crystal, symmetry, functional, total magnetic moment per atom [Bohr magnetons per atom]
Be3WN4, I-42m, r2SCAN, 0.0
Sr2LaNbO6, R3, r2SCAN, 0.0